DFT results

compound, theory, remark, result
isolated Zr adatom on Ru(0001) at an A step (square microfacet), transition-state theory on RPBE with PBEsol's prefactor, the same calculation in r2SCAN+rVV10 missed its lab check on barriers, "hopping rate per path along the step edge, at its foot, at 25 °C 2600 s⁻¹; hopping rate per path along the step edge, at its foot, at 100 °C 170000 s⁻¹; hopping rate per path along the step edge, at its foot, at 250 °C 2e+07 s⁻¹; hopping rate per path along the step edge, at its foot, at 400 °C 2.8e+08 s⁻¹"
one adsorbed cobalt atom at a step with a triangular microfacet (B type) on the (0001) surface of zirconium, transition-state theory on r2SCAN+rVV10 with PBEsol's prefactor, "this method missed its lab check on barriers; functionals disagree on its spin; the slab's magnetism may be an artefact; only a scale, as the barrier is under 3 kT", "hopping rate per path along the step edge, at its foot, at 250 °C 1.3e+11 s⁻¹; hopping rate per path along the step edge, at its foot, at 400 °C 2.5e+11 s⁻¹"